Task: estimate the r2SCAN result for an O atom (bonded to 1 In, 1 Ga and 2 Zn; 2.82 Å from the defect) (the lower in shift of 2 such) at an O vacancy holding one H (charge -1; as H on metal; the missing O was bonded to 1 In, 1 Ga and 2 Zn; nearest metals Ga at 1.2 Å, Ga at 1.7 Å, Ga at 2.8 Å, Zn at 3.0 Å and In at 3.3 Å) in amorphous InGaZnO4 (cooled at 3 K/ps) (remark: not checked against measurements; a learned potential made the glass; it may ionize in a larger cell; metals trap two of the electrons, and in HSE06 such forms are almost never as stable as charge +1; without the cell's charged background, about 0.2 eV higher per unit of positive charge; with the core hole its sign may differ).
Answer: O 1s binding energy shift in the initial-state approximation, relative to the O mean in the pristine film -0.25 eV and initial-state ΔBE(O 1s) vs. the same atom without the defect -0.36 eV